Computed values

GGA-PBEsol run on ScRuAl5 in P4/mmm, no. 123, Au on the Ru site (AuRu), 1 out of 4 (remark: doubtful) finished: ΔE_sub = 0.61 eV
DFT-LDA run on Sb2STe2 in R-3m, sheet, 1 layer finished: IP = 5.11 eV
HSE06 hybrid DFT run on Sr3SeF3 in R-3, no. 148, Cl on the F site (ClF), 1 out of 12 finished: calculated largest spacing between adjacent energy levels near the Fermi level = 2.415 eV, calculated energy gap between occupied and unoccupied states = 1.446 eV
PET-OMat-S (machine-learned potential) run on Au3Ag3Ga in P6_3/m, no. 176 finished: compression modulus = 100 GPa